First-principles data

V3Cr3Pd2 [R32] by rev-vdW-DF2 (remark: doubtful) → mixing energy relative to V₃Pd and Cr₃Pd in the Pm3̄n structure -7.665 meV/atom